Ti(0001) with its terrace covered by 3.4 Br per nm², etch step *TiBr + *Br → TiBr2(g) (the Ti is an adatom, and takes Br from the terrace), 1.19 nm² surface cell by rev-vdW-DF2//r2SCAN+rVV10 (remark: not checked against measurements; a higher saddle may lie on the way; its electronic state is in doubt; r2SCAN+rVV10's magnetism here may be an artefact; the open-shell product is less sure) => overall barrier including desorption (largest rise from any state to a later one) 5.16 eV
B in-diffusion at Si-terminated tetragonal MoSi2(112), 1.2 × 10¹⁴ B atoms/cm², migration from the most favorable site no deeper than 2.15 Å to the most favorable one 2.15–4.3 Å deep by BEEF-vdW on rescaled rev-vdW-DF2 geometries (remark: not checked against measurements; a lower route may have been missed) => effective barrier for the overall process, ZPE not included 1.58 eV
inward diffusion of H at the Ru(0001) surface, 1.7 H atoms/nm², from its most stable site up to 2.15 Å deep to that 2.15 to 4.3 Å deep by r2SCAN+rVV10 on rescaled rev-vdW-DF2 geometries => effective barrier for the overall process, ZPE not included 0.63 eV
outward H diffusion step at the NiSi(111) surface terminated by Ni and Si, axes b < a < c, the most weakly bound atom of an adsorbed layer of 10.4 H atoms/nm² (8 per cell), with the others left on the surface, from its most stable site up to 2.15 Å deep to that on the surface by rev-vdW-DF2 (remark: not checked against measurements) => effective barrier for the overall process, ZPE not included 0.10 eV, change in the energy barrier on including zero-point energy -0.03 eV, attempt frequency at 300 °C 9.5e+12 s⁻¹
Si(100)-(2×1), with one Cl on each dimer atom, etch step (*Si)2(*SiCl)SiCl → the surface without it + SiCl2(g) (SiCl2 leaving, with its neighbour's Cl), 1.18 nm² cell by HSE06-D3(BJ)//r2SCAN+rVV10 (remark: r2SCAN+rVV10 missed its lab check on barriers; for the first to leave a perfect terrace; other bonds change too) => overall barrier including desorption (largest rise from any state to a later one) 5.78 eV
Pt(111) with 3.7 Cl per nm² on its terrace, etch step *PtCl3 + *Cl → PtCl4(g) (the Pt is an adatom, and takes Cl from the terrace), 1.07 nm² cell by RPBE//r2SCAN+rVV10 (remark: not checked against measurements; a higher saddle may lie on the way; its electronic state is in doubt; the open-shell product is less sure) => overall barrier including desorption (largest rise from any state to a later one) 2.19 eV
hydroxylated low-cristobalite SiO2(101) with 4.9 non-geminal silanols per nm², etch step (*O)2SiF2 + HCl(g) + H2O(g) → (*O)SiClF2 + *OH + H2O(g) (HCl breaking the Si-O back bond, with H2O as the proton's relay; once the site has reacted with 1 HF), 1.63 nm² surface cell by HSE06-D3(BJ)//r2SCAN+rVV10 (remark: r2SCAN+rVV10 missed its lab check on barriers; a better way to the gas may need less; a higher saddle may lie on the way; the saddle covers only a later part of the step; the saddle covers only part of the step) => overall barrier including desorption (largest rise from any state to a later one) 1.29 eV
inward diffusion of H at the stepped Mo(321) surface, the most weakly bound atom of an adsorbed layer of 14.4 H atoms/nm² (8 per cell), with the others left on the surface, from its most stable site on the surface to that up to 2.15 Å deep by BEEF-vdW on rescaled rev-vdW-DF2 geometries (remark: not checked against measurements) => effective barrier for the overall process, ZPE not included 0.82 eV
outward diffusion of H at the Rh(111) surface, 1.8 H atoms/nm², from its most stable site 2.15 to 4.3 Å deep to that up to 2.15 Å deep by r2SCAN+rVV10 on rescaled rev-vdW-DF2 geometries (remark: the slab may have a lower magnetic state) => effective barrier for the overall process, ZPE not included 0.47 eV
outward O diffusion step at the CoAl(110) surface terminated by Al and Co, 1.5 O nm⁻², initial state: lowest-energy site 2.15–4.3 Å deep, final state: lowest-energy site ≤ 2.15 Å deep by RPBE on rescaled rev-vdW-DF2 geometries (remark: not checked against measurements) => effective barrier for the overall process, ZPE not included 0.02 eV
H-covered Si(110), reaction Cl(g) + H* → HCl(g) (abstraction by a radical) at a surface Si atom, 1.25 nm² cell by HSE06-D3(BJ)//r2SCAN+rVV10 (remark: r2SCAN+rVV10 missed its lab check on barriers; no saddle was found) => overall energy barrier including desorption (largest rise from any state to a later one) 0.26 eV
Si(001)-(2×1):Cl, reaction Si2H6(g) + Cl* → SiH3* + SiH3Cl(g) (exchange with a surface group; the two bonds swap partners) at a surface Ge atom next to Ge, 2.36 nm² surface cell by r2SCAN+rVV10 (remark: not checked against measurements; includes a rearrangement after desorption) => overall energy barrier including desorption (largest rise from any state to a later one) 2.08 eV
fluorinated monoclinic ZrO2(-111), with 18.0 F per nm², ligand transfer F* + SiCl4 → Cl* + SiFCl3, which hands Cl to a top Zr atom (originally bonded to 5 F and 3 O), 1.33 nm² cell by ωB97M-V//r2SCAN+rVV10 (remark: r2SCAN+rVV10 missed its lab check on barriers; a higher saddle may lie on the way; includes a rearrangement after desorption; the starting site has a lower form; the surface is metastable, as it has a lower form) => overall barrier including desorption (largest rise from any state to a later one) 0.83 eV
AlN(10-10) with each surface Al terminated by one F and each surface N by one H, etch step *Al + *NH + HCl(g) + H2O(g) → *Al-Cl + *NH-H + H2O(g) (HCl splitting its H-Cl bond over Al and NH, with H2O as the proton's relay), 0.93 nm² surface cell by r2SCAN+rVV10 (remark: not checked against measurements; a better way to the gas may need less) => overall energy barrier (largest increase from any state to a subsequent one, including desorption) 2.71 eV
inward migration of C at the IrSi(011) surface with Si termination, axes b < a < c, 1.3 C atoms/nm², from its most stable site up to 2.15 Å deep to that 2.15 to 4.3 Å deep by r2SCAN+rVV10 on rescaled rev-vdW-DF2 geometries (remark: not checked against measurements; a whole plane shifted sideways, so it may depend on the slab's size) => effective barrier for the overall process, ZPE not included 1.60 eV
outward diffusion of C at the Ir(100) surface, 1.7 C atoms/nm², from its most stable site 2.15 to 4.3 Å deep to that up to 2.15 Å deep by RPBE on rescaled rev-vdW-DF2 geometries (remark: the real surface reconstructs, unlike this one) => effective barrier for the overall process, ZPE not included 1.77 eV
hydroxylated α-Al2O3(0001), with 15.3 bridging OH per nm², reaction O-AlMe2* + O → O-AlMe(CH2)* + OH (hydrogen abstraction by a radical; following O-H* + AlMe3 → O-AlMe2* + CH4; the grafted Al is bonded to one O and one OH of the surface), 1.37 nm² cell by RPBE//r2SCAN+rVV10 (remark: not checked against measurements; its electronic state is in doubt; no saddle was found) => overall energy barrier including desorption (largest rise from any state to a later one) 0.21 eV
m-HfO2(-111), clean surface, etch step *Hf + *OH + HCl(g) → *Hf-Cl + H2O(g) (HCl turning OH into H2O; once the site has reacted with 1 HCl), 1.31 nm² surface cell by ωB97M-V//r2SCAN+rVV10 (remark: not checked against measurements; a barrierless path may exist; other bonds change too) => overall barrier including desorption (largest rise from any state to a later one) 0.59 eV
CuCl(110), ligand transfer Cl* + H(Me2amd) → Me2amd* + HCl (Me2amd = N,N'-dimethylacetamidinate), which hands Me2amd to a top Cu atom (originally bonded to 3 Cl), 1.60 nm² cell by ωB97M-V//r2SCAN+rVV10 (remark: r2SCAN+rVV10 missed its lab check on barriers; a higher saddle may lie on the way; the product has a lower form; the whole slab distorted, so it may not be the real surface) => overall barrier including desorption (largest rise from any state to a later one) 1.92 eV
Nb(110) with its terrace covered by 3.3 Cl per nm², etch step *NbCl + *Cl → NbCl2(g) (the Nb is an adatom, and takes Cl from the terrace), 1.23 nm² surface cell by rev-vdW-DF2//r2SCAN+rVV10 (remark: not checked against measurements; its electronic state is in doubt; the open-shell product is less sure; the saddle may be that of another motion) => overall barrier including desorption (largest rise from any state to a later one) 5.29 eV
otherwise H-passivated Si(001)-2×1 surface, reaction B2H6(g) → BH3* + BH3(g) (dissociative adsorption; one BH3 stays on the Si atom) at the two atoms of one dimer (bare Si and bare As), 2.36 nm² surface cell by r2SCAN+rVV10 (remark: this method missed its lab check on barriers; the products lie above the transition state; the saddle may be that of another motion) => overall energy barrier including desorption (largest rise from any state to a later one) 1.36 eV
inward migration of H at the ScSi(010) surface with Sc termination, axes c < a < b, 1.7 H atoms/nm², from its most stable site on the surface to that up to 2.15 Å deep by rev-vdW-DF2 (remark: not checked against measurements) => effective barrier for the overall process, ZPE not included 1.35 eV, change in the energy barrier on including zero-point energy 0.02 eV, attempt frequency at 300 °C 8e+12 s⁻¹
outward C diffusion step at the Al3Sc(111) surface terminated by Al and Sc, 1.1 C nm⁻², initial state: lowest-energy site 2.15–4.3 Å deep, final state: lowest-energy site ≤ 2.15 Å deep by r2SCAN+rVV10 on rescaled rev-vdW-DF2 geometries (remark: not checked against measurements; run without spin, though it may be magnetic) => effective barrier for the overall process, ZPE not included 1.87 eV
β-Si3N4(0001) terminated with 6.0 NH2/nm² and 6.0 NH/nm², etch step (*N)2(*NH)Si(NH2) + HF(g) + NH3(g) → (*N)(*NH)SiF(NH2) + *NH + NH3(g) (HF breaking the Si-N back bond (to *N), with NH3 as the proton's relay), 1.50 nm² surface cell by RPBE//r2SCAN+rVV10 (remark: r2SCAN+rVV10 missed its lab check on barriers; a better way to the gas may need less) => overall barrier including desorption (largest rise from any state to a later one) 2.05 eV